Calculated properties

DFT-r2SCAN gives a-Co-Hf-B (19 at.% Hf and 16 at.% B, balance Co) (remark: a learned potential made the glass) a density of 10.40 g/cm³, a mean coordination of 11.8, a mean bond length of 2.535 Å and a formation energy of -0.125 eV/atom. r²SCAN+rVV10 predicts that amorphous Si21Ge5Se64Te10 (remark: a learned potential made the glass) has a density of 3.815 g/cm³, a Young's modulus of 12.5 GPa, a mean coordination of 2.53, a mean bond length of 2.351 Å and a formation energy of -0.273 eV/atom. r²SCAN+rVV10 predicts that amorphous Ta74Ti26 oxide (remark: a learned potential made the glass) has a density of 6.852 g/cm³, a Young's modulus of 98.3 GPa, a mean coordination of the cations of 5.65, a mean bond length of 1.952 Å and a formation energy of -3.09 eV/atom. r²SCAN+rVV10 predicts that amorphous Ge35As16Te49 (remark: a learned potential made the glass) has a density of 5.380 g/cm³, a Young's modulus of 27.2 GPa, a mean coordination of 2.93, a mean bond length of 2.649 Å and a formation energy of 0.0689 eV/atom. r²SCAN+rVV10 predicts that melt-quenched amorphous IGTO (Sn:Ga:In = 57:25:18) (remark: a learned potential made the glass) has a density of 6.368 g/cm³, a Young's modulus of 121 GPa, a mean coordination of the cations of 5.54, a mean bond length of 2.049 Å and a formation energy of -1.81 eV/atom. r²SCAN+rVV10 gives melt-quenched amorphous hafnium tantalum aluminum scandium oxide (Hf₀.₃Ta₀.₂₉Al₀.₂₅Sc₀.₁₆O₁.₉₄) (remark: a learned potential made the glass) a density of 6.998 g/cm³, a Young's modulus of 133 GPa, a mean coordination of the cations of 5.75, a mean bond length of 2.014 Å and a formation energy of -3.39 eV/atom. r²SCAN+rVV10 predicts that melt-quenched amorphous IGTO (Sn:In:Ga = 63:24:13) (remark: a learned potential made the glass) has a density of 6.446 g/cm³, a Young's modulus of 125 GPa, a mean coordination of the cations of 5.61, a mean bond length of 2.067 Å and a formation energy of -1.78 eV/atom. r²SCAN+rVV10 predicts that melt-quenched amorphous zirconium hafnium barium oxide (Zr₀.₅₄Hf₀.₃₈Ba₀.₀₈O₁.₉₂) (remark: a learned potential made the glass) has a density of 6.915 g/cm³, a Young's modulus of 129 GPa, a mean coordination of the cations of 6.59, a mean bond length of 2.198 Å and a formation energy of -3.66 eV/atom. r²SCAN+rVV10 predicts that melt-quenched amorphous indium tin silicon oxide (In₀.₄₉Sn₀.₃₉Si₀.₁₂O₁.₇₅₅) (remark: a learned potential made the glass) has a density of 6.240 g/cm³, a Young's modulus of 112 GPa, a mean coordination of the cations of 5.53, a mean bond length of 2.071 Å and a formation energy of -1.92 eV/atom. r²SCAN+rVV10 predicts that amorphous Sn40In30Al15Mg15 oxide (remark: a learned potential made the glass) has a density of 5.855 g/cm³, a Young's modulus of 122 GPa, a mean coordination of the cations of 5.52, a mean bond length of 2.061 Å and a formation energy of -2.10 eV/atom. r²SCAN+rVV10 predicts that melt-quenched amorphous Ti-Nb-Ta-O (cation ratio Ti:Nb:Ta = 78:13:9) (remark: a learned potential made the glass) has a density of 4.530 g/cm³, a Young's modulus of 114 GPa, a mean coordination of the cations of 5.68, a mean bond length of 1.948 Å and a formation energy of -3.21 eV/atom. r²SCAN+rVV10 predicts that melt-quenched amorphous Si-La-O (cation ratio Si:La = 94:6) (remark: a learned potential made the glass) has a density of 2.410 g/cm³, a Young's modulus of 63.8 GPa, a mean coordination of the cations of 4.06, a mean bond length of 1.672 Å and a formation energy of -3.01 eV/atom.